Calculated properties

We ran SevenNet-0 (machine-learned potential) on Zr4CN3 in Pm-3m and found that its energy relative to the composition-weighted average of ZrN and ZrC in their Fm-3m forms is -38.67 meV per atom.

We ran PBE on cubic Zr4C3N in Pm-3m (remark: doubtful: it includes the strain energy of another functional's geometry) and found that its energy relative to the composition-weighted average of ZrN and ZrC in their Fm-3m forms is -42.73 meV per atom.

We ran rev-vdW-DF2 on orthorhombic Zr3CN2 in Immm (remark: doubtful: it includes the strain energy of another functional's geometry) and found that its energy relative to the composition-weighted average of ZrN and ZrC in their Fm-3m forms is -42.21 meV per atom.

When cubic Zr8C7N in Fm-3m is calculated with PET-OMAD-S (machine-learned potential), the energy relative to the composition-weighted average of ZrN and ZrC in their Fm-3m forms is -32.00 meV per atom.